DFT results

compound, system, method, remark, result
V₂Fe₃Al, "(101)-oriented film, slab thickness ca. 11 Å, Miller indices {310} in the underlying cubic lattice, Cu substitution at the outermost Fe positions", r²SCAN, doubtful: the cell isn't fully relaxed, theoretical band gap E_g 0.00 eV
Sn3S2Se4, sheet, HSE, -, VBM depth below vacuum 6.57 eV